Computed values

According to DD-PBE0 on HSE06 geometries, a vacant nitrogen site paired with a vacant aluminum site in wurtzite aluminum nitride (charge +3, spin 3/2, about Cs symmetry, nucleus: Al with 4 N at 1.89 to 1.90 Å, 2.84 Å from the atom with the most spin) (remark: a state with opposed spins is lower; the ground state is unsure) has a quadrupole coupling eQVzz/h of ²⁷Al of 1.00 MHz and a net spin on the atom (in its Voronoi cell) of -0.003 electrons. According to PBEsol on HSE06 geometries, iron substituting for aluminum in alpha-aluminum oxide (space group R-3c) (charge 0, spin 5/2, about C3 symmetry, nucleus: Al with 6 O at 1.85 to 1.97 Å, 3.56 Å from the atom with the most spin, mean of 3 alike) has a quadrupole coupling eQVzz/h of ²⁷Al of 2.09 MHz and a net spin on the atom (in its Voronoi cell) of 0.004 electrons. At the DD-PBE0 on HSE06 geometries level, fluorine substituting for oxygen paired with aluminum substituting for silicon in quartz (silicon dioxide) (space group P3221) (charge +1, spin 1/2, about C1 symmetry, nucleus: Al with 3 O at 1.65 to 1.72 Å and 1 F at 1.81 Å, part of the defect, 1.72 Å from the atom with the most spin) (remark: HSE06, which gave the structure, may spread the hole too far) shows a quadrupole coupling eQVzz/h of ²⁷Al of -19.6 MHz and a net spin on the atom (in its Voronoi cell) of -0.019 electrons.